Calculated properties

| Crystal | Case | Functional | Remark | Result |
|---|---|---|---|---|
| interstitial H near the interface of SiO2 on the polar faces of Al0.25Ga0.75N | 2.6 Å into the Al0.25Ga0.75N from interface 2, the N face, (000-1), of Al0.25Ga0.75N against SiO2, bonded to 1 N at charge +1, bonded to 3 Al at charge -1 | HISS | one site in one model; its depth differs with its charge; the same calculation in HSE06 missed its lab check | (+1/-1) charge transition level above the VBM of Al0.25Ga0.75N 3.55 eV |
| vacant N site near the boundary between Al2O3 and Al0.25Ga0.75N(0001) | 6.1 Å into the Al0.25Ga0.75N from interface 2, the N face, (000-1), of Al0.25Ga0.75N against Al2O3, at a site bonded to 1 Al + 3 Ga | HSE | one site in one model; a metastable level; this method missed its lab check | (+3/+2) charge transition level above the VBM of Al0.25Ga0.75N 0.79 eV; energy from the +3/+2 defect transition level up to the Al0.25Ga0.75N CBM 2.93 eV; (+3/+2) charge transition level above the VBM of amorphous Al2O3 1.84 eV; E_C − E_t (+3/+2, a-Al2O3) 3.60 eV; (+2/+1) charge transition level above the VBM of Al0.25Ga0.75N 0.59 eV; energy from the +2/+1 defect transition level up to the Al0.25Ga0.75N CBM 3.12 eV |